## p(2×2)-O/Ir(111) (0.25 ML, fcc hollow), surface Ir atom (bonded to 9 Ir, and to O of the adsorbate; 1.2 Å below the adsorbate-free surface's top heavy atom) beside reacted H2O2 (split into 2 × OH (on Ir)), adsorbed at an areal density of 0.98/nm²
r²SCAN ΔSCF on r²SCAN+rVV10 geometries results
remark: other products may be lower
core-level Ir 4f7/2 binding energy (from the Fermi level, calibrated to one measured line): 60.66 eV
core-level Ir 4f7/2 binding-energy shift (relative to the substrate's own line): -0.14 eV
initial-state part of the Ir 4f7/2 shift (relative to the substrate's own line): -0.20 eV
final-state (screening) part of the Ir 4f7/2 shift (relative to the substrate's own line): 0.06 eV